First-principles data

palladium scandium oxide (PdSc2O4) in #130; r²SCAN; formation energy: -2.8 eV atom⁻¹
BCN in #10; r²SCAN; formation energy: -0.7 eV atom⁻¹
strontium gallium oxide (SrGaO) in #12; r²SCAN; formation energy: -1.9 eV atom⁻¹
strontium manganese gallium germanide (SrMn2GaGe) in #107; r²SCAN; formation energy: -0.4 eV atom⁻¹
yttrium iridium boride (YIrB) in #14; r²SCAN; formation energy: -0.8 eV atom⁻¹
iridium zinc carbide (IrZn4C3) in #147; r²SCAN; formation energy: -0.1 eV atom⁻¹
indium germanide (In5Ge3) in #156; r²SCAN; formation energy: 0.0 eV atom⁻¹
platinum indium sulfide (PtInS4) in #2; r2SCAN+rVV10; formation energy: -0.4 eV atom⁻¹